First-principles data

Q: What does DFT (PBEsol) give for BaSrHf2O6 [Imm2, #44]?
A: The me* is 0.60 m₀.

Task: estimate the DFT (PBEsol) result for Ba4Te3O [Pm-3m, #221].
Answer: me* 0.36 m₀

Task: estimate the r2SCAN meta-GGA result for ZnPb3S2Se2 [Pmm2, #25] (remark: doubtful).
Answer: me* 0.25 m₀

Task: estimate the MVS result for zinc metastannate [C2/m, #12].
Answer: me* 0.26 m₀

Task: estimate the DFT (PBEsol) result for Al3Sb2As [Cm, #8].
Answer: me* 0.10 m₀

Q: What does rVV10 give for CuPS4 [P-1] (remark: doubtful)?
A: The me* is 0.72 m₀.

Task: estimate the r2SCAN+rVV10 result for Pb3Sb2S4Te2 [R-3m].
Answer: me* 0.12 m₀

Task: estimate the HSE06 hybrid DFT result for GaAl3N3P [Amm2, #38].
Answer: me* 0.27 m₀